single Cr atom adsorbed on clean TiC(100); r²SCAN+rVV10; nearest-neighbor C distance at the lowest-energy site: 2.00 Å; adatom z coordinate at its ground-state site, with the clean surface's topmost atom at z = 0: 2.05 Å; Bader charge in the ground-state adsorption site: 0.54 e; abs(ms) of the adatom from Hirshfeld partitioning, lowest-energy adsorption site: 4.54 μB